At the HSE06 level, tetragonal Ag<sub>2</sub>GeMgTe<sub>4</sub> (space group I-42m, No. 121) shows a net spin moment of 0.00 μB/atom. According to r2SCAN+rVV10, orthorhombic CaCuPt (space group Imma, No. 74) has a net spin moment of 0.00 μB/atom. According to r2SCAN, trigonal AgAsO<sub>6</sub>Te (space group P312, No. 149) has a net spin moment of 0.00 μB/atom. At the r2SCAN+rVV10 level, Li2PtSn2 (space group I41/amd) shows a net spin moment of 0.00 μB/atom. According to HSE06, orthorhombic HfO<sub>4</sub>Sn (space group Cmmm, No. 65) has a net spin moment of 0.00 μB/atom. At the r2SCAN level, monoclinic MnN<sub>48</sub>W<sub>7</sub>Zr<sub>24</sub> (space group Cm, No. 8) (remark: the magnetic order is undecided) shows a net spin moment of 0.01 μB/atom. According to PBEsol, Hf3SnC (space group Cmcm) has a net spin moment of 0.00 μB/atom. According to r2SCAN+rVV10, α-quartz BeF2 (space group P3121) has a net spin moment of 0.00 μB/atom. At the r2SCAN level, orthorhombic BaLa<sub>2</sub>O<sub>5</sub>Zn (space group Pnma, No. 62) shows a net spin moment of 0.00 μB/atom. At the r2SCAN level, tetragonal ordered K<sub>0.5</sub>Li<sub>0.5</sub>F (space group P4/nmm, No. 129) shows a net spin moment of 0.00 μB/atom. According to r2SCAN+rVV10, AgZnInSe3 (space group C2221) has a net spin moment of 0.00 μB/atom. At the r2SCAN level, GdMgAu (space group P-62m) (remark: the magnetic order is undecided) shows a net spin moment of 2.61 μB/atom. According to r2SCAN, tetragonal CuPt<sub>15</sub>Si<sub>8</sub> (space group I-4m2, No. 119) has a net spin moment of 0.00 μB/atom. According to r2SCAN, ZrNb5C5 (space group Cm) has a net spin moment of 0.00 μB/atom. At the r2SCANh level, trigonal Ag<sub>2</sub>CaSe<sub>2</sub> (space group P-3m1, No. 164) shows a net spin moment of 0.00 μB/atom. According to r2SCAN, tetragonal Al<sub>7</sub>CuLa<sub>2</sub> (space group I4/mmm, No. 139) has a net spin moment of 0.00 μB/atom. According to r2SCAN+rVV10, Li4CrO5 (space group P-1) has a net spin moment of 0.00 μB/atom. According to r2SCAN+rVV10, α-Ga<sub>4</sub>GeO<sub>8</sub> has a net spin moment of 0.00 μB/atom. According to r2SCAN, cubic Ho<sub>2</sub>O<sub>7</sub>Sn<sub>2</sub> (space group Fd-3m, No. 227) (remark: 4f moments left out) has a net spin moment of 0.00 μB/atom. At the r2SCAN level, rhombohedral FeRh<sub>36</sub>Sn<sub>23</sub> (space group R3, No. 146) (remark: the magnetic order is undecided) shows a net spin moment of 0.08 μB/atom. At the r2SCAN+rVV10 level, orthorhombic P<sub>3</sub>Sc<sub>4</sub>Se (space group Cmmm, No. 65) shows a net spin moment of 0.00 μB/atom. At the HSE06 level, trigonal Au<sub>2</sub>Ca<sub>3</sub>Mg<sub>2</sub>P<sub>4</sub> (space group P-3m1, No. 164) shows a net spin moment of 0.00 μB/atom. According to r2SCAN+rVV10, monoclinic F<sub>14</sub>Nb<sub>2</sub>Se (space group P2<sub>1</sub>/c, No. 14) has a net spin moment of 0.00 μB/atom. According to r2SCAN+rVV10, tetragonal Cd<sub>4</sub>NiSb<sub>16</sub>Sn<sub>8</sub>Zn<sub>3</sub> (space group I-4, No. 82) has a net spin moment of 0.00 μB/atom. At the r2SCANh level, triclinic Ge<sub>8</sub>N<sub>32</sub>Si<sub>7</sub>TiZn<sub>16</sub> (space group P1, No. 1) shows a net spin moment of 0.00 μB/atom. At the r2SCAN level, rhombohedral ordered Hf<sub>0.375</sub>Zr<sub>0.625</sub>N (space group R-3m, No. 166) shows a net spin moment of 0.00 μB/atom. According to r2SCAN, orthorhombic HfOZr<sub>2</sub> (space group Pnna, No. 52) has a net spin moment of 0.00 μB/atom. According to r2SCAN+rVV10, Sr2GeSe4 (space group Ama2) has a net spin moment of 0.00 μB/atom. According to r2SCAN, orthorhombic Cu<sub>2</sub>Y<sub>2</sub>Zn (space group Immm, No. 71) (remark: the magnetic order is undecided) has a net spin moment of 0.07 μB/atom. At the r2SCAN level, rhombohedral GaHgSbTe (space group R3m, No. 160) shows a net spin moment of 0.00 μB/atom. According to r2SCAN, tetragonal AuGa<sub>6</sub>Sr (space group P4/mmm, No. 123) has a net spin moment of 0.00 μB/atom. At the r2SCAN level, hexagonal Cr<sub>5</sub>N<sub>6</sub> (space group P6<sub>3</sub>/mcm, No. 193) shows a net spin moment of 0.00 μB/atom.